According to optB86b-vdW, a bilayer of GaSe-type Ga2SSe (S-Ga-Ga-Se from the bottom) on H-MoTe2 in AbA CaaC stacking (sites lettered from the bottom, anions in capitals, strained to a common lattice) (remark: not checked against measurements; sensitive to the choice of valence shells) has an energy relative to AbA BccB stacking of 12.54 meV per unit cell and an interlayer spacing between the facing atomic planes of 3.346 Å.